Q: What does MACE-MPA-0 (machine-learned potential) give for MnHg3Se4 [P-42m, No. 111]?
A: The volume per atom is 30 Å3/atom.